Within DFT-r2SCAN, W$_5$Mo$_4$ (I4/mmm) ((100)-plane biaxial strain: -3%, cell clamped out of plane) is found to have an electronic density of states near the Fermi level (within about 0.2 eV) of 0.460 states/eV per atom, a total energy per atom referenced to zero strain of 68.68 meV atom⁻¹ and an average of the two in-plane principal stresses (tension taken as positive) of -24.83 GPa.

Tl$_2$CdZnF$_6$ (P4/mmm) (+1.2% (001) biaxial strain) was studied in DFT-PBEsol, where its average high-frequency dielectric constant equals 3.372, its direction-averaged n(0) equals 1.836, its birefringence (n$_e$ − n$_o$) equals 0.009 and its lowest ω$_{opt}$(Γ) (< 0 if imaginary) equals -25.71 cm⁻¹.

SrGeAs$_2$O$_8$ (C2/m) was studied in mTASK (remark: doubtful), where its reciprocal of the direction-averaged inverse hole effective mass equals 2.072 m0.

Within DFT-r2SCAN, Pt$_3$Au$_2$ (P-3m1) ((11-20)-plane biaxial strain: +3%, cell clamped out of plane) is found to have an avg. NN distance r$_{NN}$ of 2.794 Å, a minimum distance from Pt to its nearest neighbors of 2.794 Å and a maximum first-shell Pt–neighbour separation r$_{max}$ of 2.984 Å.

Within DFT-r2SCAN, NiAgBi$_4$ (P4/mmm) is found to have a lowest ω$_{opt}$(Γ) (< 0 if imaginary) of 39.53 cm⁻¹.

Within DFT (LDA), ZrV$_2$GaN (Cmcm) (remark: doubtful: it includes the strain energy of another functional's geometry) is found to have a formation enthalpy of -0.9 eV per atom.

Within optB88-vdW, Ti$_4$PtS$_5$Se$_5$ (P3m1) is found to have a theoretical E$_g$ of 0.0 eV.

Within PET-OMAD-S (machine-learned potential), PdAl (R-3m) is found to have an isotropic shear modulus μ (Hill approximation) of 53.38 GPa, an E$_{Hill}$ of 143.5 GPa, a stiffness matrix element C11 of 190.7 GPa, a stiffness matrix element C12 of 134.9 GPa, a stiffness matrix element C44 of 82.27 GPa and a Poisson's ratio (Voigt–Reuss–Hill average) of 0.344.